| Formula | Space group | System | Method | Remark | Result | expt. |
|---|---|---|---|---|---|---|
| rutile MgF2 | - | O_F defect, x_O = 3.12% | DFT-r2SCAN | - | net spin magnetic moment per cell 1 μB; maximum atom-resolved spin moment 0.806 μB | - |
| Ba4Mg2RhCu | P-6m2 | neutral Rh-on-Mg antisite (next to 3 Rh), 32-atom cell | DFT-r2SCAN | - | density of electronic states g(E) within roughly 0.4 eV on either side of the Fermi level 0.844 states/eV per atom | - |
| LaZnGa3 | I4mm | neutral Zn interstitial, 25-atom cell | DFT-r2SCAN | - | greatest distance moved by any host atom 0.491 Å | - |
| LaCoO3 | R-3c | neutral Li interstitial, 40-atom cell | r2SCAN+rVV10 | doubtful: the moment doesn't fit the electron count, so bands are partly filled on this k-mesh | net spin magnetic moment per cell 13.99 μB; maximum atom-resolved spin moment 2.822 μB | - |
| PuRh2 | Fd-3m | Pd substituting for Rh, 1 in 16 | DFT-PBEsol | - | unit-cell parameter a 7.420 Å; avg. dopant–NN distance (6 neighbors) 2.636 Å; volume change per atom 0.381 % | - |
| NbWIrO9 | P3 | neutral H_i defect, periodic cell with 36 atoms | DFT (LDA) | - | density of electronic states g(E) within roughly 0.4 eV on either side of the Fermi level 0.334 states/eV per atom | - |
| Sc4CSe2S | Cmmm | - | DFT-PBEsol | - | mean atomic volume 17.4 Å3/atom | - |
| Sn2PtS5Se | - | neutral V_Sn defect (next to 5 S and 1 Se) in a sheet, pure-element reservoirs, 27-atom supercell | DFT-r2SCAN | - | energy of formation 4.20 eV | - |
| SnGe5Se12 | C2 | - | PET-OMat-S+D3(BJ) (machine-learned potential) | - | polycrystalline shear wave velocity 1.524 km s⁻¹; Debye temperature derived from elastic moduli 163.3 K | - |
| MnBeSe2 | P-4m2 | - | DFT-r2SCAN | - | GH 27.73 GPa; Young's modulus E in the Hill approximation 72.98 GPa; maximum atom-resolved spin moment 4.406 μB; Poisson's ratio (Hill) 0.316; polycrystalline longitudinal sound velocity 4.863 km s⁻¹; polycrystalline shear wave velocity 2.524 km s⁻¹ | - |
| Rh2Ni5Al7 | P2/m | neutral Rh_Al defect (site 4 of 4), pure-element reservoirs, 28-atom supercell | DFT (LDA) | doubtful: it includes the strain energy of another functional's geometry | energy of formation 2.12 eV | - |
| Zr3TaN2 | Cmcm | - | DFT-r2SCAN | - | unit-cell parameter a 7.682 Å; lattice constant b 7.393 Å; c 6.487 Å | - |
| V3Cr | Immm | (0 1 0)-oriented surface, film thickness 6.2 Å | vdW-DF-cx | - | work function 4.52 eV | - |
| half-Heusler TiRhSb | F-43m | (1 1 0)-oriented surface, film thickness 10.7 Å | DFT-HSE06 | - | VBM depth below vacuum 4.54 eV | - |
| Mg2Cd5S5Se2 | Cm | - | DFT-HSE06 | - | calculated largest Eg near the Fermi energy 2.260 eV; calculated E_gap (HOMO-LUMO) 2.260 eV | - |
| TaPt2 | I4/mmm | (0 0 1)-oriented surface, film thickness 4.2 Å | HSEsol | - | calculated Eg 0.00 eV | - |
| InGa5P4As2 | C222 | Sn_Ga defect (site 1 of 3), 1 of 10 replaced | vdW-DF2 | doubtful: it includes the strain energy of another functional's geometry | substitution energy E_sub 1.36 eV | - |
| RbMgBiCl6 | P312 | neutral Li_i defect, pure-element reservoirs, 27-atom supercell | DFT-r2SCAN | - | energy of formation -0.87 eV | - |
| Sc2GeTe | R-3m | neutral O interstitial, 28-atom cell, from the pure elements | DFT-r2SCAN | - | energy of formation -2.86 eV | - |
| Au3O4 | P21/c | - | SevenNet-l3i5 (machine-learned potential) | - | E_f -0.03 eV/atom | - |
| CaO2 | C2/c | (0 1 0)-oriented surface, film thickness 3.5 Å | WC | - | VBM depth below vacuum 5.11 eV | - |
| La3Ag3Zn8 | C2/m | Hf_La defect (site 1 of 2), 1 of 6 replaced | DFT-HSE06 | - | density of electronic states g(E) within roughly 0.4 eV on either side of the Fermi level 0.498 states/eV per atom | - |
| Ag2In | Cmcm | - | OFR2 | - | density of electronic states g(E) within roughly 0.2 eV on either side of the Fermi level 0.274 states/eV per atom | - |
| ordered Mg0.25Cd0.75TiN2 | P1 | - | DFT-r2SCAN | - | calculated Eg 2.59 eV | - |
| Ba5Nb4O15 | P-3m1 | - | DD-RSH-CAM | - | calculated largest Eg near the Fermi energy 5.083 eV; calculated E_gap (HOMO-LUMO) 5.083 eV | band gap = 3.85 eV (layered perovskite) |
| ordered ZnSn0.5Si0.5N2 | I-4 | Bi_Sn defect, 1 of 5 replaced | r2SCANh | - | calculated largest Eg near the Fermi energy 0.985 eV; calculated E_gap (HOMO-LUMO) 0.681 eV; net spin magnetic moment per cell 1 μB; maximum atom-resolved spin moment 0.182 μB | - |
| scheelite ZrGeO4 | - | Ag_Ge defect, 1 of 4 replaced | DD-r2SCANH | - | calculated largest Eg near the Fermi energy 3.219 eV; calculated E_gap (HOMO-LUMO) 2.547 eV; net spin magnetic moment per cell 1 μB; maximum atom-resolved spin moment 0.313 μB | - |
| KNa2Au3AsP | R3m | - | DFT (LDA) | doubtful: it includes the strain energy of another functional's geometry | enthalpy of mixing ΔH_mix from the R-3m end members KNa2Au3As2 and KNa2Au3P2 0.426 meV atom⁻¹ | - |
| LiUN2 | I41/amd | (0 0 1)-oriented surface, film thickness 8.3 Å | DFT-r2SCAN | - | E_vac − E_CBM 1.94 eV | - |
| In3TiGa5Sb9 | Cc | large pair separation | DFT-HSE06 | - | shortest Ti···Ti pair distance d_min 7.669 Å | - |
| GaB4P5 | R3m | neutral V_B defect (site 3 of 4), periodic cell with 40 atoms | GFN1-xTB (tight binding) | - | density of electronic states g(E) within roughly 0.4 eV on either side of the Fermi level 0.121 states/eV per atom | - |
| B2AsP | P-4m2 | - | GW (G0W0 from HSE06) | - | median photon energy hν for optical transitions 7.049 eV | - |